First-principles data

Al3 As4 In3 P2 (#8), at a pressure of 1.5 GPa; PET-MAD-S 1.6 (machine-learned potential); volume per atom 24.1 Å³ per atom
B2 La2 N2 Pd1 Rh1 (#115); PET-OMat-S (machine-learned potential); volume per atom 14.3 Å³ per atom
LiBSe2 (I-42d), -0.5% uniaxial strain along [001]; rSCAN; volume per atom 17.7 Å³ per atom
In2Ga2AsSb3 (R-3m), -2.25% uniaxial strain along [0001]; r²SCAN; volume per atom 24.5 Å³ per atom
Li1 Nb1 Pb1 Ru1 (#216); r²SCAN; volume per atom 16.3 Å³ per atom
Al2 As1 In3 N2 P2 (#6), uniaxial strain ε = +3% along [001]; r²SCAN; volume per atom 19.8 Å³ per atom
PbMgSe2 (Amm2); r2SCAN+rVV10; volume per atom 26.2 Å³ per atom
Ruddlesden-Popper strontium orthostannate (#139), at a pressure of 3 GPa; PET-MAD-S 1.6 (machine-learned potential); volume per atom 14.5 Å³ per atom
Pt2ZnGe2 (P-3m1), at 2 GPa; HSE; volume per atom 16.6 Å³ per atom
Al4 As3 N1 (#38); GGA-PBEsol; volume per atom 19.1 Å³ per atom
Sb3 Te4 (#176); HSEsol; volume per atom 32.1 Å³ per atom
Cr1 Fe1 Pt6 (#123); GGA-PBEsol; volume per atom 14.4 Å³ per atom
Cu7 Hg3 (#12), uniaxial strain ε = +1.5% along [001]; GGA-PBEsol; volume per atom 14.1 Å³ per atom
In1 Ni1 Pd4 (#65), at a pressure of 6 GPa; r²SCAN; volume per atom 14.5 Å³ per atom
Be1 Ge1 N2 (#122); MACE-MPA-0 (machine-learned potential); volume per atom 9.5 Å³ per atom
Mg1 O4 Zn3 (#26); GGA-PBEsol; volume per atom 11.9 Å³ per atom